## LaGeBi (Cmcm, no. 63)
the Boltzmann equation for a metal (on r²SCAN's electron-phonon coupling, with PBEsol's spin-orbit correction) results
electron mean free path λ at 300 K (r2SCAN, with any SOC correction): 8.0 nm
phonon-limited electrical resistivity at 300 K: 34.24 uOhm cm
ρ(300 K) for 8 nm × 8 nm wire (r2SCAN, SOC-corrected where applicable): 45.1 uOhm cm
Drude relaxation time at 300 K (r2SCAN, with any spin-orbit correction): 10.9 fs
ratio of worst-direction to best-direction resistivity in r2SCAN, after any SOC correction: 6.75
phonon-limited resistivity at 300 K along the most conductive direction (r2SCAN, with any spin-orbit correction): 22.09 uOhm cm